Simulation summary

PBE+U gives the (100) surface plane of monoclinic Mg2ZnO3 (No. 11) (slab thickness = 5.1 Å) (remark: doubtful: it includes the strain energy of another functional's geometry) a surface energy per unit area of 2.2 J m-2.

r2SCAN+SOC gives the (11-20) surface of TaW2N3 (P-6m2) (5.8 Å film) (remark: doubtful: it includes the strain energy of another functional's geometry) a surface energy per unit area of 2.2 J m-2.

PET-MAD-S 1.6 (machine-learned potential) gives the (10-10) surface of TaNb2N3 (R32) (7.3 Å film) a surface energy per unit area of 3.4 J m-2.

PET-OMAD-S (machine-learned potential) gives the (11-20) surface of HfSiC2 (P3m1) (10.1 Å film) a surface energy per unit area of 1.3 J m-2.

GGA-PBE gives the (010) surface plane of orthorhombic Ru2PSb (No. 31) (slab thickness = 12.9 Å) a surface energy per unit area of 1.3 J m-2.

r²SCAN gives the (111) surface plane of fcc Ag (slab thickness = 21.5 Å) (remark: doubtful: it includes the strain energy of another functional's geometry) a surface energy per unit area of 0.9 J m-2. In the lab, Ag (Fm-3m) shows a mean surface energy of 1.14 J/m².

PET-OMat-S (machine-learned potential) gives the (111) surface plane of L12 Ni3Fe (No. 221) (slab thickness = 4.0 Å) a surface energy per unit area of 2.0 J m-2.

PET-OMAD-S (machine-learned potential) gives the (0001) surface plane of hexagonal HgSn3 (No. 194) (slab thickness = 5.5 Å) a surface energy per unit area of 0.3 J m-2.

GGA-PBEsol predicts that the (11-20) surface plane of rhombohedral In5P3As2 (No. 160) (slab thickness = 6.3 Å) has a surface energy per unit area of 0.7 J m-2.

MEAM (force field) gives the (110) surface plane of rock salt TiN (slab thickness = 10.3 Å) a surface energy per unit area of 2.5 J m-2.

optB88-vdW predicts that the (010) surface plane of orthorhombic PtGe2 (No. 58) (slab thickness = 9.3 Å) has a surface energy per unit area of 1.2 J m-2.

GGA-PBE predicts that the (10-10) surface plane of trigonal Al2Cu (No. 164) (slab thickness = 12.5 Å) has a surface energy per unit area of 1.1 J m-2.

PET-OMAD-S (machine-learned potential) predicts that the (11-20) surface plane of rhombohedral Y2ScAlN4 (No. 160) (slab thickness = 8.1 Å) has a surface energy per unit area of 2.1 J m-2.

GGA-PBEsol predicts that the (110) surface plane of CaC2-I (No. 139) (slab thickness = 13.5 Å) has a surface energy per unit area of 0.4 J m-2.

PW91 predicts that the (110) surface of InAlN2 (I-42d) (10.0 Å film) (remark: doubtful: it includes the strain energy of another functional's geometry) has a surface energy per unit area of 1.8 J m-2.

PET-OMAD-S (machine-learned potential) gives the (11-20) surface plane of hexagonal LiCoO2 (No. 186) (slab thickness = 7.1 Å) a surface energy per unit area of 2.2 J m-2.